DFT results

Ni₂Cu₂SrF₁₂(3 0 1) slab (No. 201) by r2SCAN+U (remark: may be polar) -> surface energy 0.79 J/m2
dicalcium silicate(1 0 1) slab (No. 123) by DFT (r2SCAN) -> surface energy 1.29 J/m2
dicalcium silicide(101̄0) slab (No. 189) by DFT (r2SCAN) -> surface energy 0.74 J/m2
K₂CsAs(3 3 1) slab (No. 225) by r2SCAN+rVV10 -> surface energy 0.33 J/m2